Computed values

Rh3Fe2NaO8 in P4332, (110) face; r2SCAN+U (remark: may be polar); surface energy: 1.55 J/m²
MoO5S in P4/n; r2SCAN+U; volume: 11.6 Å³ per atom
lithium borocarbide (LiBC) in P63/mmc; r2SCAN+rVV10; theoretical band gap: 1.07 eV
TlNbI6 in R3, (2-1-13) surface; r2SCAN+rVV10; surface energy: 0.18 J/m²
CaPtO3 in Cmcm, temperature: 300; r²SCAN; lattice thermal conductivity in its best direction at 300 K by the Boltzmann equation in r2SCAN: 45.76 W/(m K); mean lattice thermal conductivity with one isotope of each element at 300 K by the Boltzmann equation in r2SCAN: 26.98 W/(m K); share of the heat-carrying phonons' scattering that is by four-phonon collisions at 300 K by the Boltzmann equation in r2SCAN: 4.7 %; free path beyond which half of the heat is carried at 300 K by the Boltzmann equation in r2SCAN: 47.7 nm; lattice thermal conductivity along a at 300 K by the Boltzmann equation in r2SCAN: 45.76 W/(m K); lattice thermal conductivity along b at 300 K by the Boltzmann equation in r2SCAN: 12.09 W/(m K)
BaGeO(TeO3)2 in Ama2; r²SCAN; electronic permittivity by r2SCAN: 4.45
IrTaSi in F-43m; r2SCAN+rVV10; bulk modulus: 233 GPa
W3MoTe2Se6 in R3m; r2SCAN+rVV10; volume: 22.1 Å³ per atom